Simulation summary

Within ωB97X-D3(BJ), the protonolysis reaction SiCl(CH3)3(g) + CH3OH(g) → Si(CH3)3(OCH3)(g) + HCl(g) is found to have a reaction entropy at 298 K and 1 bar of -9.1 J/(mol K) and a zero-point contribution to the reaction enthalpy of -10.2 kJ/mol.

the gas-phase reaction HfCpCl3 + Si(OH)(CH3)(OSiH3)2 → Hf(OSi(CH3)(OSiH3)2)CpCl2 + HCl (second reactant: a molecular model of a silanol beside a methyl; surface modeled: a low-k organosilicate) was studied in ωB97X-D3(BJ), where its reaction entropy at 298 K and 1 bar equals -66.0 J/(mol K) and its zero-point contribution to the reaction enthalpy equals -8.5 kJ/mol.